Q: What does HSE06-D3(BJ)//r2SCAN+rVV10 give for the reaction [C4H7O2]* + Ru(EtCp)2 → EtCp* + [C4H7O2]Ru(EtCp) (Ru(EtCp)2 = bis(ethylcyclopentadienyl)ruthenium) at a full inhibitor layer of butanoic acid (bound by nPrCOOH + OH* → C4H7O2* + H2O; 3.4 per nm²), less one molecule per cell, on amorphous SiO2 film surface with an areal OH density of 4.1/nm² (1.45 nm² periodic slab model) (remark: not checked against measurements; one patch of a glass that a learned potential made; the slab has a lower form)?
A: The ΔEr for forming the adsorbed products from the non-interacting reactants is 2.20 eV and the overall reaction energy, separated reactants to separated products is 2.77 eV.

Task: estimate the r2SCAN+rVV10 result for AlN(0001) having three Al–NH2 and one Al–NH3 per four top-layer Al atoms, with 1.0 Al–NH2 per nm² then converted to Al–F (in-plane supercell area: 1.00 nm2) (remark: the polar slab has an unscreened field).
Answer: N_broken (back bonds, per cell) 0.0

Task: estimate the ωB97X-D3(BJ) result for gaseous WCl5(OMe2) (name: pentachloro(dimethyl ether)tungsten).
Answer: smallest tungsten–chlorine internuclear separation (central atom to ligand) 2.243 angstrom, maximum W–Cl distance (central atom to ligand) 2.315 angstrom, d(W–O) 2.220 angstrom, θ_min(Cl–W–Cl) 88 °, ∠(Cl–W–Cl)_max 177 ° and smallest angle subtended at tungsten by its chlorine and oxygen neighbours 82 °

Task: estimate the LDA result for sphalerite-type Al0.67Sc0.33N with B occupying 2.08% of the cation sublattice (fully relaxed, single Al31Sc16BN48 SQS) (remark: not checked against measurements).
Answer: relative energy (wurtzite phase = 0) 106.9 meV per formula unit

Task: estimate the RPBE on r2SCAN+rVV10 geometries result for lone titanium atom on a free-standing one-layer 1H-WS2 membrane with a small pore of two neighbouring missing S columns (remark: the same calculation in r2SCAN+rVV10 missed its lab check).
Answer: E_bind at the most favourable binding site, free-atom reference, positive when bound 4.70 eV, ETS − E_free atom for penetration through the sheet -1.65 eV, lowest-energy-site energy with respect to an adatom on the pristine monolayer -3.16 eV and ΔETS for passing through the sheet (ref. adatom on pristine sheet) -0.11 eV

Task: estimate the ωB97M-V/SMD//B3LYP-D4 result for the first transition state in the aqueous oxidation of the Si-Si bond of Si(SiH3)(OH)2-SiH3 (a cluster model of silicon) by HO2⁻ (3 further explicit waters, etchant at 1 mol/L, multistep oxidation; at this point: Si-O forms).
Answer: Si-Si WBO (bond to leaving group) 0.91, q_IAO(central Si) 1.10 e, intrinsic atomic orbital (IAO) charge of the departing silicon 0.32 e and Si-O Wiberg bond order (forming bond) 0.22

Task: estimate the scalar-relativistic r2SCAN result for an isolated pair of neutral Ca and Ge atoms (lowest electronic state found, positive if the Ge end is positive).
Answer: electric dipole moment μ(r = 1.1 Å) -6.21 D, electric dipole moment μ(r = 1.2 Å) -6.37 D, electric dipole moment μ(r = 1.3 Å) -6.54 D, electric dipole moment μ(r = 1.4 Å) -6.72 D, electric dipole moment μ(r = 1.5 Å) -6.90 D and electric dipole moment μ(r = 1.6 Å) -7.09 D

Q: What does PBEsol give for orthorhombic Rh3Te2 [Cmcm, no. 63] (after r2SCAN structural relaxation, unit cell with a < c < b)?
A: The G/A (ballistic) across (001) is 0.364 ×10¹⁵ S/m², the G/A (ballistic) across (100) is 0.630 ×10¹⁵ S/m², the G/A (ballistic) across (010) is 0.365 ×10¹⁵ S/m², the G/A (ballistic) across (110) is 0.610 ×10¹⁵ S/m², the G/A (ballistic) across (101) is 0.581 ×10¹⁵ S/m² and the G/A (ballistic) across (011) is 0.360 ×10¹⁵ S/m².